DFT results

[rev-vdW-DF2] Ta(CH3)(ads) + H(ads) → Ta(ads) + CH4(ads) on Si-terminated TaSi2(10-12) (remark: the saddle is only one stage's, and another may be higher; DFT didn't follow the whole path): Ta-C distance in the transition state (breaking bond) = 2.29 Å, C-H distance in the transition state (forming bond) = 1.58 Å, magnitude of the transition state's imaginary frequency (rigid slab) = 1037 cm-1, net Bader charge on the adsorbate in the transition state = 0.58 e, zero-point correction to the forward barrier = 0.00 eV
[rev-vdW-DF2] Ta(CH3)Cl* → TaCl* + CH3* on the N-terminated ε-TaN(10-11) surface: Ta-C distance in the transition state (breaking bond) = 3.04 Å, magnitude of the transition state's imaginary frequency (rigid slab) = 61 cm-1, net Bader charge on the adsorbate in the transition state = 0.21 e, zero-point correction to the forward barrier = -0.07 eV
[rev-vdW-DF2] reaction TaCp(CO)2* → TaCp(CO)* + CO* on Al-terminated Al3Ta(110): Ta-C distance in the transition state (breaking bond) = 2.52 Å, magnitude of the transition state's imaginary frequency (rigid slab) = 97 cm-1, net Bader charge on the adsorbate in the transition state = -2.25 e, zero-point correction to the forward barrier = -0.04 eV